Calculations on the second transition state in the aqueous cleavage of the Si-C bond of Si(OH)2F-CH2SiH3 (a cluster model of SiC or SiCO) by OH⁻ (3 further explicit waters, etchant at 1 mol/L, associative path; at this point: Si-C breaks and H transfer) with ωB97M-V/SMD//B3LYP-D4 yield a Wiberg index of the scissile Si–C bond to the leaving group of 0.17, an IAO partial charge of the central Si of 1.94 e and an IAO-derived partial atomic charge on the C being displaced of -1.22 e.
With ωB97M-V/SMD//B3LYP-D4, we obtain for the 1st TS of Si-C scission in SiCN wet etching (etchant HF, water solvent, cluster model Si(NH2)3-CH2SiH3) (3 further explicit waters, etchant at 1 mol/L, associative path; at this point: Si-F forms) a Wiberg index of the scissile Si–C bond to the leaving group of 0.78, an IAO partial charge of the central Si of 1.67 e, an IAO-derived partial atomic charge on the C being displaced of -1.11 e and a Wiberg bond order (WBO) of the forming silicon–fluorine bond of 0.16.
Calculations on the first transition state in the aqueous cleavage of the Si-C bond of Si(CH2SiH3)2(OH)-CH2SiH3 (a cluster model of SiC or SiCO) by F⁻ (3 further explicit waters, etchant at 1 mol/L, associative path; at this point: Si-F forms) with ωB97M-V/SMD//B3LYP-D4 yield a Wiberg index of the scissile Si–C bond to the leaving group of 0.81, an IAO partial charge of the central Si of 1.54 e, an IAO-derived partial atomic charge on the C being displaced of -1.07 e and a Wiberg bond order (WBO) of the forming silicon–fluorine bond of 0.19.
Calculations on the first transition state in the aqueous cleavage of the Si-C bond of Si(OH)3-CH2SiH3 (a cluster model of SiC or SiCO) by HF (3 further explicit waters, etchant at 1 mol/L, dissociative path; at this point: H transfer) with ωB97M-V/SMD//B3LYP-D4 yield a Wiberg index of the scissile Si–C bond to the leaving group of 0.52, an IAO partial charge of the central Si of 1.91 e and an IAO-derived partial atomic charge on the C being displaced of -1.13 e.
With ωB97M-V/SMD//B3LYP-D4, we obtain for the intermediate in the aqueous cleavage of the Si-C bond of SiF3-CH3 (a cluster model of a low-k organosilicate) by water (helped by NH3) (3 further explicit waters, etchant at 1 mol/L, associative path; at this point: adduct) a Wiberg index of the scissile Si–C bond to the leaving group of 0.79, an IAO partial charge of the central Si of 1.89 e, an IAO-derived partial atomic charge on the C being displaced of -0.93 e and a Wiberg bond index (WBI) for the new Si-O bond of 0.70.
Calculations on the second transition state in the aqueous cleavage of the Si-C bond of Si(OH)3-CH2Cl (a cluster model of a low-k film, as made or after a plasma) by water (3 further explicit waters, in pure water, associative path; at this point: Si-C breaks and 2 H transfers) with ωB97M-V/SMD//B3LYP-D4 yield a Wiberg index of the scissile Si–C bond to the leaving group of 0.15, an IAO partial charge of the central Si of 1.90 e and an IAO-derived partial atomic charge on the C being displaced of -0.79 e.
Calculations on the first transition state in the aqueous cleavage of the Si-C bond of Si(OH)3-CH(SiH3)2 (a cluster model of SiC or SiCO) by F⁻ (3 further explicit waters, etchant at 1 mol/L, associative path; at this point: Si-F forms) with ωB97M-V/SMD//B3LYP-D4 yield a Wiberg index of the scissile Si–C bond to the leaving group of 0.73, an IAO partial charge of the central Si of 1.80 e, an IAO-derived partial atomic charge on the C being displaced of -1.29 e and a Wiberg bond order (WBO) of the forming silicon–fluorine bond of 0.23.
With ωB97M-V/SMD//B3LYP-D4, we obtain for the first intermediate in the aqueous cleavage of the Si-C bond of Si(NH2)3-CH2SiH3 (a cluster model of SiCN) by water (3 further explicit waters, in pure water, associative path; at this point: adduct) a Wiberg index of the scissile Si–C bond to the leaving group of 0.76, an IAO partial charge of the central Si of 1.66 e, an IAO-derived partial atomic charge on the C being displaced of -1.09 e and a Wiberg bond index (WBI) for the new Si-O bond of 0.58.
Calculations on the first transition state in the aqueous cleavage of the Si-C bond of SiF3-CH3 (a cluster model of a low-k organosilicate) by acid hydrolysis with H3O⁺ (6 further explicit waters, etchant at 1 mol/L, associative path; at this point: Si-O forms and H transfer) with ωB97M-V/SMD//B3LYP-D4 yield a Wiberg index of the scissile Si–C bond to the leaving group of 0.81, an IAO partial charge of the central Si of 1.93 e, an IAO-derived partial atomic charge on the C being displaced of -0.94 e and a Wiberg bond order (WBO) of the forming silicon–oxygen bond of 0.39.
With ωB97M-V/SMD//B3LYP-D4, we obtain for the first transition state in the aqueous cleavage of the Si-C bond of Si(OSiH3)3-CH3 (a cluster model of a low-k organosilicate) by HF with H3O⁺ (3 further explicit waters, etchant at 1 mol/L, its parts already together, associative path; at this point: Si-F forms and H transfer) a Wiberg index of the scissile Si–C bond to the leaving group of 0.81, an IAO partial charge of the central Si of 1.79 e, an IAO-derived partial atomic charge on the C being displaced of -0.91 e and a Wiberg bond order (WBO) of the forming silicon–fluorine bond of 0.23.
With ωB97M-V/SMD//B3LYP-D4, we obtain for the first transition state in the aqueous cleavage of the Si-C bond of Si(OH)3-CH2SiH3 (a cluster model of SiC or SiCO) by water (3 further explicit waters, in pure water, associative path; at this point: Si-O forms and 2 H transfers) a Wiberg index of the scissile Si–C bond to the leaving group of 0.74, an IAO partial charge of the central Si of 1.76 e, an IAO-derived partial atomic charge on the C being displaced of -1.10 e and a Wiberg bond order (WBO) of the forming silicon–oxygen bond of 0.48.
Calculations on the second transition state in the aqueous cleavage of the Si-C bond of SiF3-CH3 (a cluster model of a low-k organosilicate) by water (helped by NH3) (3 further explicit waters, etchant at 1 mol/L, associative path; at this point: Si-O forms, Si-C breaks and H transfer) with ωB97M-V/SMD//B3LYP-D4 yield a Wiberg index of the scissile Si–C bond to the leaving group of 0.37, an IAO partial charge of the central Si of 1.93 e, an IAO-derived partial atomic charge on the C being displaced of -0.91 e and a Wiberg bond order (WBO) of the forming silicon–oxygen bond of 0.39.
With ωB97M-V/SMD//B3LYP-D4, we obtain for Si(OH)F2-CH2SiH3 (solvent: water) (before the bond indicated by the dash is attacked) a Wiberg index of the scissile Si–C bond to the leaving group of 0.82, an IAO partial charge of the central Si of 1.97 e, an IAO-derived partial atomic charge on the C being displaced of -1.16 e, an E(HOMO) of -11.476 eV and a lowest unoccupied MO energy (orbital may be spatially diffuse) of 0.779 eV.
With ωB97M-V/SMD//B3LYP-D4, we obtain for the intermediate in the aqueous cleavage of the Si-C bond of Si(OSiH3)2(OH)-CH3 (a cluster model of a low-k organosilicate) by F⁻ (3 further explicit waters, etchant at 1 mol/L, associative path; at this point: adduct) a Wiberg index of the scissile Si–C bond to the leaving group of 0.76, an IAO partial charge of the central Si of 1.81 e, an IAO-derived partial atomic charge on the C being displaced of -0.92 e and a Wiberg bond index (WBI) for the new Si-F bond of 0.44.
Calculations on the second transition state in the aqueous cleavage of the Si-C bond of SiF3-CH3 (a cluster model of a low-k organosilicate) by HF2⁻ (2 further explicit waters, etchant at 1 mol/L, associative path; at this point: Si-F forms and H transfer) with ωB97M-V/SMD//B3LYP-D4 yield a Wiberg index of the scissile Si–C bond to the leaving group of 0.72, an IAO partial charge of the central Si of 1.91 e, an IAO-derived partial atomic charge on the C being displaced of -0.94 e and a Wiberg bond order (WBO) of the forming silicon–fluorine bond of 0.27.
With ωB97M-V/SMD//B3LYP-D4, we obtain for the second transition state in the aqueous cleavage of the Si-C bond of Si(OSiH3)3-CH3 (a cluster model of a low-k organosilicate) by water (helped by NH3) (3 further explicit waters, etchant at 1 mol/L, associative path; at this point: Si-C breaks and H transfer) a Wiberg index of the scissile Si–C bond to the leaving group of 0.23, an IAO partial charge of the central Si of 1.86 e and an IAO-derived partial atomic charge on the C being displaced of -1.01 e.